Computed values

crystal  system  functional  remark  induced polarization along the film normal at E = 1 MV/cm (softer bias polarity) [μC/cm²]  out-of-plane W_st at 1 MV/cm (softer field polarity) [J/cm³]
Zr-doped SrTiO₃ perovskite (1 Zr replacing Ti per 4 f.u.)  P1 film in (001) orientation, epitaxial strain η = +1%, pseudocubic axes chosen so that a ≤ b, one domain, lattice vectors held fixed, T = 0 K  LDA  the same calculation in r2SCAN+rVV10 missed its lab check; for one orientation of the dopants; seems to include a switch that may be irreversible; the cell is polar, so this may be a frozen ferroelectric's response; r2SCAN+rVV10 missed a lab check of how strain shifts anatase's soft mode; omits the quantum motion that keeps real SrTiO3 non-polar  24.16  10.64
perovskite SrTiO3  (001) film at -3% biaxial strain, space group I4cm, pseudocubic axes a ≤ b, single domain at 0 K and fixed strain  GGA-PBEsol  the same calculation in r2SCAN+rVV10 missed its lab check; the cell is polar, so this may be a frozen ferroelectric's response; r2SCAN+rVV10 missed a lab check of how strain shifts anatase's soft mode; omits the quantum motion that keeps real SrTiO3 non-polar  3.36  1.71
Ba-doped SrTiO₃ perovskite (1 Ba replacing Sr per 4 f.u.)  (111) film at -2% biaxial strain, space group Pm, pseudocubic axes a ≤ b ≤ c, single domain at 0 K and fixed strain  GGA-PBEsol  the same calculation in r2SCAN+rVV10 missed its lab check; functionals disagree on how polar it is; for one orientation of the dopants; seems to include a switch that may be irreversible; the cell is polar, so this may be a frozen ferroelectric's response; r2SCAN+rVV10 missed a lab check of how strain shifts anatase's soft mode; omits the quantum motion that keeps real SrTiO3 non-polar  46.61  5.00